Q: What does HSE give for stillwellite-type PrGeBO<sub>5</sub> (P3<sub>1</sub>) (remark: 4f levels left out)?
A: The computed least direct gap is 6.06 eV.

Q: What does HSE give for Rb2Sr2US6 (No. 12)?
A: The computed least direct gap is 2.44 eV, the computed band gap with spin-orbit coupling is 2.23 eV and the computed least direct gap with spin-orbit coupling is 2.24 eV.

Q: What does r²SCAN give for the francium palladium oxide Fr<sub>2</sub>PdO<sub>2</sub> (Immm)?
A: The computed least direct gap is 1.11 eV, the computed band gap with spin-orbit coupling is 0.92 eV and the computed least direct gap with spin-orbit coupling is 1.11 eV.

Q: What does HSE give for the gadolinium niobium oxide Gd<sub>3</sub>NbO<sub>7</sub> (Pc)?
A: The computed least direct gap is 4.52 eV.

Q: What does HSE give for K<sub>2</sub>As<sub>2</sub>Se<sub>3</sub>S (P1)?
A: The computed least direct gap is 2.36 eV and the computed band gap with spin-orbit coupling is 2.06 eV.

Q: What does r2SCAN+U+rVV10 give for (NH4)2MnF6 (P63mc)?
A: The computed least direct gap is 4.06 eV.

Q: What does r²SCAN give for X1-Er<sub>2</sub>SiO<sub>5</sub> (remark: 4f levels left out)?
A: The computed least direct gap is 5.66 eV.

Task: estimate the HSE result for TlSbBr<sub>4</sub> (C2/c).
Answer: computed least direct gap 2.96 eV, computed band gap with spin-orbit coupling 2.83 eV and computed least direct gap with spin-orbit coupling 2.85 eV

Task: estimate the HSE result for CrCsP<sub>2</sub>O<sub>2</sub>Se<sub>4</sub>S (C2).
Answer: computed least direct gap 0.94 eV

Task: estimate the HSE result for Hg<sub>3</sub>SiO<sub>2</sub>F<sub>6</sub> (P-3m1).
Answer: computed least direct gap 3.89 eV, computed band gap with spin-orbit coupling 3.70 eV and computed least direct gap with spin-orbit coupling 3.72 eV

Q: What does HSE give for Sr3CdRhO6 (R-3c)?
A: The computed least direct gap is 1.58 eV.

Q: What does HSE give for Cu<sub>5</sub>(NH<sub>3</sub>)<sub>4</sub>(CN)<sub>6</sub> (P2<sub>1</sub>/c)?
A: The computed least direct gap is 3.05 eV.